{"formula": "ZrPd3Au2", "sg": "Cmmm", "case": "+2% biaxial strain in the (001) plane", "xc": "WC", "density of states within about 0.2 eV of the Fermi level [states/eV per atom]": 0.343}
{"formula": "Pt3Pd3GeSi2", "sg": "No. 189", "xc": "HSE03+SOC", "density of states within about 0.2 eV of the Fermi level [states/eV per atom]": 0.159}
{"formula": "Ba2RuRhGe2", "sg": "No. 115", "xc": "LDA", "density of states within about 0.2 eV of the Fermi level [states/eV per atom]": 0.598}
{"formula": "InWO4", "sg": "Cmmm", "xc": "TPSS", "density of states within about 0.2 eV of the Fermi level [states/eV per atom]": 0.208}